{"compound": "Sr₄Bi₂O", "space_group": "#107", "system": "(100) face, film 12.4 angstroms in thickness", "method": "PBEsol", "work function [eV]": 3.0}
{"compound": "MoFe₄", "space_group": "#87", "system": "(110) face, film 4.5 angstroms in thickness", "method": "PBEsol", "work function [eV]": 4.2}
{"compound": "Hf3Zr2V3N8", "space_group": "R3m", "method": "r2SCAN", "remark": "doubtful: the cell's symmetry or starting geometry may have kept it from a lower structure", "density of states within about 0.4 eV of the Fermi level [states/eV per atom]": 0.516}
{"compound": "SrCaAuN", "space_group": "Cmcm", "system": "(110) surface, 10.8 Å film", "method": "PBEsol+D3(BJ)", "electron affinity [eV]": 1.5}